{"compound": "Ba3Lu2O6", "space_group": "R-3c", "system": "element: Lu", "method": "r2SCAN, harmonic", "root-mean-square displacement of Lu along one axis at 298 K by r2SCAN [Å]": 0.071}